Simulation summary

Calculations on the (110) surface of Cs2SiF6 (space group Fm-3m) (6.3 Å film) with HSE06@PBE yield an EA of 1.07 eV.
Calculations on rock salt aluminum nitride with DFT-PBEsol yield a total (electronic + ionic) dielectric constant of 18.1. Experiment gives AlN (wurtzite, P63mc) a static permittivity of 9.14 (average).
With DFT (LDA), we obtain for the (111) face of cuprite (copper(I) oxide) (film 7.3 angstroms in thickness) a calculated smallest valence-to-conduction band gap at the same k-point of 0.616 eV. In the lab, bulk Cu2O (cuprite, Pn-3m) shows a band gap of 2.1 eV.
With DFT (LDA), we obtain for a sheet of 3R-MoS2 (space group R3m) (2 layers) a cleavage energy of 0.21 J/m².